Relaxed structures from a DFT study of dicobalt hexacarbonyl tert-butylacetylene adsorbed on bare Ti(0001)

They can include metastable forms and reference structures, such as a clean host or a free molecule. Learned potentials proposed many of the starting structures, and made any amorphous part.

A slab (C12Co2H10O6Ti64, net moment 13.6 μB), relaxed in r2SCAN+rVV10 with the first 32 atoms held:
94
Lattice="11.7103 0 0 -5.8552 10.1414 0 0 0 31" pbc="T T F"
Ti 0 1.69 5
Ti 2.928 1.69 5
Ti 5.855 1.69 5
Ti 8.783 1.69 5
Ti -1.464 4.226 5
Ti 1.464 4.226 5
Ti 4.391 4.226 5
Ti 7.319 4.226 5
Ti -2.928 6.761 5
Ti 0 6.761 5
Ti 2.928 6.761 5
Ti 5.855 6.761 5
Ti -4.391 9.296 5
Ti -1.464 9.296 5
Ti 1.464 9.296 5
Ti 4.391 9.296 5
Ti 1.464 0.845 7.313
Ti 4.391 0.845 7.313
Ti 7.319 0.845 7.313
Ti 10.246 0.845 7.313
Ti 0 3.381 7.313
Ti 2.928 3.381 7.313
Ti 5.855 3.381 7.313
Ti 8.783 3.381 7.313
Ti -1.464 5.916 7.313
Ti 1.464 5.916 7.313
Ti 4.391 5.916 7.313
Ti 7.319 5.916 7.313
Ti -2.928 8.451 7.313
Ti 0 8.451 7.313
Ti 2.928 8.451 7.313
Ti 5.855 8.451 7.313
Ti 5.869 1.67 9.611
Ti 2.852 1.65 9.653
Ti -0.023 1.703 9.716
Ti 8.738 1.784 9.712
Ti -1.465 4.219 9.748
Ti 4.42 4.2 9.69
Ti 1.403 4.266 9.722
Ti 5.87 6.639 9.705
Ti -1.419 9.18 9.709
Ti -4.312 9.329 9.735
Ti 4.34 9.322 9.652
Ti 7.404 4.291 9.757
Ti 0.207 6.805 9.815
Ti -2.97 6.862 9.752
Ti 1.525 9.281 9.819
Ti 3.099 6.658 9.996
Ti 4.406 0.937 11.811
Ti -1.396 6.027 11.811
Ti 7.295 0.899 11.871
Ti 10.133 0.879 11.905
Ti 2.965 3.298 11.909
Ti 5.965 3.289 11.88
Ti 5.847 8.399 11.88
Ti -0.031 3.372 12.047
Ti 8.832 3.397 11.981
Ti 7.506 5.932 12.048
Ti 1.183 0.908 12.109
Ti 2.897 8.39 12.139
Ti -0.051 8.539 12.084
Ti 4.671 5.691 12.242
Ti 1.508 5.758 12.176
Ti -2.986 8.553 12.344
C 4.464 2.512 13.184
O 4.348 9.352 13.168
C 5.587 9.988 13.224
C 1.562 2.576 13.251
O 4.517 3.906 13.278
O 1.501 3.972 13.328
O 6.037 6.755 13.311
C 7.143 7.59 13.328
C -1.681 9.792 13.557
Co 3.012 1.381 13.919
H -0.638 9.879 13.936
Co -4.57 9.334 14.076
C -2.657 9.508 14.558
H -1.194 7.238 14.999
C 3.003 2.123 15.508
C 6.164 9.125 15.526
H -2.85 6.976 15.568
H 0.056 9.283 15.619
C -1.908 7.478 15.795
C -2.108 8.998 15.924
H 5.071 0.58 16.228
O 5.359 8.953 16.327
C -0.748 9.631 16.272
O 2.979 2.722 16.486
H -1.515 7.078 16.733
H 2.432 0.134 17.122
H -3.906 8.576 17.079
C -3.054 9.25 17.101
H -0.466 9.344 17.286
H -2.523 9.063 18.037

A slab (C12Co2H10O6Ti64, net moment 14.5 μB), relaxed in r2SCAN+rVV10 with the first 32 atoms held:
94
Lattice="11.7103 0 0 -5.8552 10.1414 0 0 0 31" pbc="T T F"
Ti 0 1.69 5
Ti 2.928 1.69 5
Ti 5.855 1.69 5
Ti 8.783 1.69 5
Ti -1.464 4.226 5
Ti 1.464 4.226 5
Ti 4.391 4.226 5
Ti 7.319 4.226 5
Ti -2.928 6.761 5
Ti 0 6.761 5
Ti 2.928 6.761 5
Ti 5.855 6.761 5
Ti -4.391 9.296 5
Ti -1.464 9.296 5
Ti 1.464 9.296 5
Ti 4.391 9.296 5
Ti 1.464 0.845 7.313
Ti 4.391 0.845 7.313
Ti 7.319 0.845 7.313
Ti 10.246 0.845 7.313
Ti 0 3.381 7.313
Ti 2.928 3.381 7.313
Ti 5.855 3.381 7.313
Ti 8.783 3.381 7.313
Ti -1.464 5.916 7.313
Ti 1.464 5.916 7.313
Ti 4.391 5.916 7.313
Ti 7.319 5.916 7.313
Ti -2.928 8.451 7.313
Ti 0 8.451 7.313
Ti 2.928 8.451 7.313
Ti 5.855 8.451 7.313
Ti 1.46 4.249 9.608
Ti 4.348 9.292 9.635
Ti 5.766 1.736 9.704
Ti 8.918 1.678 9.726
Ti 2.839 1.79 9.677
Ti -0.054 6.733 9.687
Ti 5.891 6.711 9.73
Ti 3.023 6.778 9.713
Ti 1.469 9.22 9.675
Ti -1.479 9.3 9.721
Ti -4.251 9.371 9.729
Ti 0 1.518 9.793
Ti 7.31 4.08 9.779
Ti -1.552 4.267 9.757
Ti 4.395 4.278 9.81
Ti -2.903 6.794 9.794
Ti 7.272 0.852 11.719
Ti 1.478 5.996 11.823
Ti 0.004 8.449 11.839
Ti 4.351 0.814 11.908
Ti -0.021 3.295 11.927
Ti 7.396 5.767 11.89
Ti 6.039 8.44 11.939
Ti 8.793 3.253 12.005
Ti -1.349 5.856 12.008
Ti 4.462 6.083 12.025
Ti 2.881 8.478 11.954
Ti 10.206 0.722 12.126
Ti 5.765 3.321 12.051
Ti 2.868 3.594 12.058
Ti 1.495 0.894 12.244
Ti -2.849 8.303 12.201
C 3.056 1.854 13.171
O 4.32 2.449 13.169
O 10.219 2.522 13.228
C 1.347 4.376 13.165
O 0.142 5.067 13.151
O 4.391 7.718 13.168
C 4.445 9.115 13.185
C -4.393 8.82 13.579
C -0.317 1.87 13.67
Co -5.737 10.02 13.932
Co 1.582 2.687 14.142
O -3.202 8.665 14.065
C 1.157 0.952 15.096
C -0.024 1.745 15.094
H -1.784 3.924 15.207
H 8.934 1.571 15.263
C 2.423 3.485 15.44
H 1.747 0.647 15.951
C -1.238 3.694 16.122
H -0.323 4.289 16.131
H 9.702 0.307 16.233
C 9.492 1.379 16.182
C -0.919 2.198 16.237
O 3.029 4.02 16.256
H 8.854 1.645 17.028
H -1.855 3.999 16.97
C -0.207 1.932 17.564
H 0.737 2.477 17.621
H -0.001 0.869 17.698
H -0.838 2.263 18.391

A slab (C12Co2H10O6Ti64, net moment 9.1 μB), relaxed in rev-vdW-DF2 with the first 32 atoms held:
94
Lattice="11.6682 0 0 -5.8341 10.1049 0 0 0 30.8884" pbc="T T F"
Ti 0 1.684 4.982
Ti 2.917 1.684 4.982
Ti 5.834 1.684 4.982
Ti 8.751 1.684 4.982
Ti -1.459 4.211 4.982
Ti 1.459 4.211 4.982
Ti 4.375 4.211 4.982
Ti 7.293 4.211 4.982
Ti -2.917 6.737 4.982
Ti 0 6.737 4.982
Ti 2.917 6.737 4.982
Ti 5.834 6.737 4.982
Ti -4.375 9.262 4.982
Ti -1.459 9.262 4.982
Ti 1.459 9.262 4.982
Ti 4.375 9.262 4.982
Ti 1.459 0.842 7.287
Ti 4.375 0.842 7.287
Ti 7.293 0.842 7.287
Ti 10.209 0.842 7.287
Ti 0 3.369 7.287
Ti 2.918 3.369 7.287
Ti 5.834 3.369 7.287
Ti 8.751 3.369 7.287
Ti -1.459 5.895 7.287
Ti 1.459 5.895 7.287
Ti 4.375 5.895 7.287
Ti 7.293 5.895 7.287
Ti -2.917 8.421 7.287
Ti 0 8.421 7.287
Ti 2.918 8.421 7.287
Ti 5.834 8.421 7.287
Ti 5.847 1.681 9.507
Ti -0.024 1.669 9.635
Ti 2.822 1.654 9.578
Ti 8.713 1.823 9.64
Ti 4.397 4.202 9.617
Ti 7.407 4.285 9.639
Ti 5.839 6.608 9.637
Ti -1.402 9.12 9.639
Ti -4.284 9.318 9.649
Ti 4.256 9.317 9.631
Ti -1.482 4.191 9.666
Ti 1.392 4.27 9.667
Ti 0.187 6.782 9.729
Ti -2.986 6.856 9.657
Ti 1.452 9.216 9.717
Ti 3.08 6.653 9.948
Ti 4.422 0.92 11.696
Ti 7.269 0.86 11.725
Ti -1.411 5.984 11.704
Ti 2.961 3.303 11.826
Ti 5.974 3.278 11.763
Ti 5.801 8.374 11.791
Ti 10.082 0.911 11.866
Ti 8.794 3.414 11.928
Ti 7.483 5.906 11.929
Ti 1.182 0.904 12.044
Ti -0.051 3.366 11.957
Ti -0.044 8.43 12.038
Ti 2.871 8.448 12.048
Ti 1.446 5.755 12.102
Ti 4.649 5.672 12.188
Ti -2.964 8.531 12.256
C 4.48 2.48 13.08
O 4.325 9.334 13.136
C 1.551 2.573 13.177
O 4.532 3.872 13.201
O 6.029 6.723 13.242
C 7.133 7.557 13.24
C 5.569 9.959 13.168
O 1.491 3.963 13.268
C -1.605 9.7 13.46
Co 3.036 1.341 13.827
H -0.552 9.768 13.845
Co -4.535 9.293 14.01
C -2.59 9.455 14.473
H -1.097 7.186 14.901
C 3.029 2.113 15.418
H -2.764 6.899 15.464
C 6.146 9.084 15.47
H 0.133 9.257 15.543
C -1.823 7.416 15.702
C -2.041 8.937 15.842
H 5.097 0.58 16.173
C -0.685 9.586 16.202
O 5.329 8.914 16.272
O 3.003 2.733 16.391
H -1.427 7.008 16.646
H -3.851 8.49 16.987
C -2.994 9.171 17.023
H 2.465 0.098 17.058
H -0.398 9.289 17.221
H -2.463 8.971 17.965

A slab (C12Co2H10O6Ti64, net moment 1.8 μB), relaxed in vdW-DF2 with the first 32 atoms held:
94
Lattice="11.8977 0 0 -5.9488 10.3037 0 0 0 31.496" pbc="T T F"
Ti 0 1.717 5.08
Ti 2.975 1.717 5.08
Ti 5.949 1.717 5.08
Ti 8.924 1.717 5.08
Ti -1.487 4.294 5.08
Ti 1.487 4.294 5.08
Ti 4.461 4.294 5.08
Ti 7.436 4.294 5.08
Ti -2.975 6.869 5.08
Ti 0 6.869 5.08
Ti 2.975 6.869 5.08
Ti 5.949 6.869 5.08
Ti -4.461 9.445 5.08
Ti -1.487 9.445 5.08
Ti 1.487 9.445 5.08
Ti 4.461 9.445 5.08
Ti 1.487 0.859 7.43
Ti 4.461 0.859 7.43
Ti 7.436 0.859 7.43
Ti 10.41 0.859 7.43
Ti 0 3.435 7.43
Ti 2.975 3.435 7.43
Ti 5.949 3.435 7.43
Ti 8.924 3.435 7.43
Ti -1.487 6.011 7.43
Ti 1.487 6.011 7.43
Ti 4.461 6.011 7.43
Ti 7.436 6.011 7.43
Ti -2.975 8.586 7.43
Ti 0 8.586 7.43
Ti 2.975 8.586 7.43
Ti 5.949 8.586 7.43
Ti 5.902 1.705 9.736
Ti -0.003 1.695 9.834
Ti 2.905 1.654 9.794
Ti 8.891 1.852 9.821
Ti -1.536 4.281 9.847
Ti 1.421 4.347 9.831
Ti 4.504 4.296 9.801
Ti 7.522 4.336 9.828
Ti 5.95 6.758 9.811
Ti -3.041 6.992 9.84
Ti 4.346 9.496 9.8
Ti 0.177 6.889 9.882
Ti -1.429 9.327 9.881
Ti 1.512 9.373 9.876
Ti -4.367 9.502 9.861
Ti 3.132 6.774 10.122
Ti 7.416 0.851 11.915
Ti -1.451 6.119 11.919
Ti 6.097 3.323 12.039
Ti 3.001 3.375 12.042
Ti 5.929 8.555 12.013
Ti 4.487 0.933 12.055
Ti 10.286 0.956 12.092
Ti 7.628 6.007 12.133
Ti -0.095 3.444 12.156
Ti 8.947 3.469 12.159
Ti 0.034 8.519 12.205
Ti 1.191 0.95 12.338
Ti 1.475 5.912 12.333
Ti 2.926 8.581 12.29
Ti 4.716 5.816 12.414
Ti -3.019 8.68 12.525
C 4.521 2.603 13.387
C 1.542 2.702 13.438
O 4.6 4.011 13.443
O 4.386 9.534 13.365
C 5.659 10.15 13.421
O 1.463 4.111 13.475
O 6.151 6.844 13.477
C 7.263 7.691 13.479
C -1.761 9.985 13.841
Co 3.019 1.532 14.196
H -0.702 10.083 14.154
Co -4.664 9.449 14.332
C -2.687 9.626 14.841
H -1.299 7.266 15.334
C 3.027 2.273 15.849
C 6.216 9.158 15.819
H -2.959 7.084 15.923
H 0.043 9.351 15.858
C -1.996 7.555 16.128
C -2.133 9.106 16.225
H 5.212 0.485 16.543
O 5.403 8.937 16.611
C -0.727 9.696 16.552
O 3.012 2.861 16.843
H -1.611 7.162 17.073
H -3.958 8.818 17.419
C -3.058 9.427 17.429
H 2.598 0.173 17.454
H -0.421 9.371 17.548
H -2.529 9.204 18.359

A slab (C12Co2H10O6Ti64, net moment 9.4 μB), relaxed in rev-vdW-DF2 with the first 32 atoms held:
94
Lattice="11.6682 0 0 -5.8341 10.1049 0 0 0 30.8884" pbc="T T F"
Ti 0 1.684 4.982
Ti 2.917 1.684 4.982
Ti 5.834 1.684 4.982
Ti 8.751 1.684 4.982
Ti -1.459 4.211 4.982
Ti 1.459 4.211 4.982
Ti 4.375 4.211 4.982
Ti 7.293 4.211 4.982
Ti -2.917 6.737 4.982
Ti 0 6.737 4.982
Ti 2.917 6.737 4.982
Ti 5.834 6.737 4.982
Ti -4.375 9.262 4.982
Ti -1.459 9.262 4.982
Ti 1.459 9.262 4.982
Ti 4.375 9.262 4.982
Ti 1.459 0.842 7.287
Ti 4.375 0.842 7.287
Ti 7.293 0.842 7.287
Ti 10.209 0.842 7.287
Ti 0 3.369 7.287
Ti 2.918 3.369 7.287
Ti 5.834 3.369 7.287
Ti 8.751 3.369 7.287
Ti -1.459 5.895 7.287
Ti 1.459 5.895 7.287
Ti 4.375 5.895 7.287
Ti 7.293 5.895 7.287
Ti -2.917 8.421 7.287
Ti 0 8.421 7.287
Ti 2.918 8.421 7.287
Ti 5.834 8.421 7.287
Ti 5.771 1.753 9.613
Ti 1.457 4.261 9.573
Ti 3.025 6.746 9.62
Ti 5.878 6.662 9.643
Ti -0.067 6.75 9.636
Ti -1.465 9.232 9.621
Ti 1.423 9.195 9.618
Ti 4.322 9.263 9.579
Ti -0.022 1.493 9.721
Ti 8.854 1.669 9.691
Ti 2.783 1.812 9.652
Ti 7.284 4.105 9.678
Ti -1.548 4.239 9.686
Ti 4.371 4.226 9.708
Ti -2.938 6.775 9.698
Ti -4.215 9.362 9.66
Ti 7.212 0.829 11.692
Ti 1.47 6.005 11.744
Ti 4.327 0.821 11.767
Ti 7.381 5.76 11.823
Ti 6.032 8.418 11.837
Ti -0.013 8.466 11.81
Ti 2.863 8.456 11.845
Ti 0.005 3.275 11.867
Ti 8.731 3.267 11.948
Ti -1.372 5.824 11.91
Ti 4.461 6.046 11.922
Ti 5.782 3.335 11.951
Ti 2.858 3.62 12.018
Ti 10.155 0.712 12.058
Ti -2.811 8.265 12.107
Ti 1.499 0.912 12.225
C 3.084 1.865 13.126
O 4.352 2.44 13.086
C 1.326 4.398 13.119
O 0.118 5.084 13.089
O 4.369 7.67 13.081
C 4.425 9.064 13.117
O 10.159 2.517 13.172
C -4.366 8.771 13.504
C -0.319 1.88 13.605
Co -5.721 9.967 13.881
O -3.187 8.567 14.005
Co 1.603 2.712 14.099
C 1.178 0.955 15.029
C -0.03 1.717 15.031
H 8.867 1.545 15.187
H -1.794 3.902 15.191
C 2.439 3.511 15.416
H 1.771 0.639 15.887
H 9.627 0.245 16.14
C 9.426 1.328 16.11
C -1.246 3.645 16.108
H -0.322 4.243 16.131
C -0.934 2.139 16.187
O 3.046 4.047 16.242
H 8.783 1.583 16.966
H -1.867 3.936 16.968
C -0.228 1.835 17.515
H -0.016 0.761 17.621
H 0.721 2.387 17.602
H -0.873 2.138 18.353

A slab (C12Co2H10O6Ti64, net moment 1.9 μB), relaxed in vdW-DF2 with the first 32 atoms held:
94
Lattice="11.8977 0 0 -5.9488 10.3037 0 0 0 31.496" pbc="T T F"
Ti 0 1.717 5.08
Ti 2.975 1.717 5.08
Ti 5.949 1.717 5.08
Ti 8.924 1.717 5.08
Ti -1.487 4.294 5.08
Ti 1.487 4.294 5.08
Ti 4.461 4.294 5.08
Ti 7.436 4.294 5.08
Ti -2.975 6.869 5.08
Ti 0 6.869 5.08
Ti 2.975 6.869 5.08
Ti 5.949 6.869 5.08
Ti -4.461 9.445 5.08
Ti -1.487 9.445 5.08
Ti 1.487 9.445 5.08
Ti 4.461 9.445 5.08
Ti 1.487 0.859 7.43
Ti 4.461 0.859 7.43
Ti 7.436 0.859 7.43
Ti 10.41 0.859 7.43
Ti 0 3.435 7.43
Ti 2.975 3.435 7.43
Ti 5.949 3.435 7.43
Ti 8.924 3.435 7.43
Ti -1.487 6.011 7.43
Ti 1.487 6.011 7.43
Ti 4.461 6.011 7.43
Ti 7.436 6.011 7.43
Ti -2.975 8.586 7.43
Ti 0 8.586 7.43
Ti 2.975 8.586 7.43
Ti 5.949 8.586 7.43
Ti 2.855 1.843 9.832
Ti 5.879 1.783 9.801
Ti 1.478 4.334 9.769
Ti 5.996 6.8 9.83
Ti -0.073 6.877 9.824
Ti 3.081 6.881 9.811
Ti -1.49 9.415 9.807
Ti 1.461 9.371 9.805
Ti 4.42 9.437 9.764
Ti -0.023 1.534 9.924
Ti 9.021 1.692 9.877
Ti 7.419 4.18 9.859
Ti -1.582 4.318 9.888
Ti 4.452 4.314 9.904
Ti -2.988 6.911 9.891
Ti -4.297 9.55 9.866
Ti 7.343 0.839 11.918
Ti 4.412 0.823 12.003
Ti 7.532 5.852 12.036
Ti 1.497 6.136 11.972
Ti -0.012 8.631 12.036
Ti -0.017 3.337 12.132
Ti 4.564 6.172 12.149
Ti 2.913 8.624 12.083
Ti 6.196 8.581 12.082
Ti 8.872 3.324 12.182
Ti 5.886 3.399 12.187
Ti -1.405 5.943 12.153
Ti 10.354 0.72 12.286
Ti 2.902 3.714 12.276
Ti 1.518 0.956 12.444
Ti -2.858 8.413 12.358
O 4.421 2.483 13.333
O 4.468 7.829 13.33
C 4.537 9.241 13.344
C 3.131 1.907 13.368
O 10.31 2.556 13.442
C 1.343 4.498 13.373
O 0.126 5.205 13.355
C -4.433 8.945 13.82
C -0.388 1.939 13.928
Co -5.813 10.168 14.168
O -3.25 8.755 14.302
Co 1.639 2.79 14.431
C 1.074 1.027 15.426
C -0.126 1.794 15.356
H 8.966 1.649 15.486
H -1.884 4.014 15.463
C 2.507 3.559 15.793
H 1.595 0.745 16.331
C 9.506 1.439 16.411
C -1.365 3.768 16.39
H -0.446 4.356 16.433
H 9.696 0.363 16.46
C -1.062 2.246 16.498
O 3.119 4.054 16.642
H 8.859 1.71 17.25
H -2.004 4.07 17.224
C -0.393 1.963 17.867
H -0.199 0.897 18.004
H 0.552 2.502 17.968
H -1.055 2.291 18.671
